At the EAM (force field) level, WPdPt intermetallic (Cmcm) (under biaxial strain of +2.4% in the (100) plane) shows an energy relative to the unstrained structure of 15.68 meV atom⁻¹ and an average in-plane stress (tensile positive) of 6.379 GPa.

At the PET-MAD-S 1.6+D3(BJ) (machine-learned potential) level, S7SeSn3Zr (P3m1) (under +2.25% shear between [11-20] and [1-100]) shows an energy relative to the unstrained structure of 1.676 meV atom⁻¹ and a shear stress of 1.020 GPa.

At the r2SCAN+SOC level, CdGa4P4Se (R3m) (-1% uniaxial strain along [0001]) shows an energy relative to the unstrained structure of 1.050 meV atom⁻¹ and a σ (uniaxial, tension positive) of -1.550 GPa.

According to r2SCAN+D3(BJ)-ATM, orthorhombic KNbO3 (under biaxial strain of +1.6% in the (010) plane) has an energy relative to the unstrained structure of 6.820 meV atom⁻¹ and an average in-plane stress (tensile positive) of 5.139 GPa.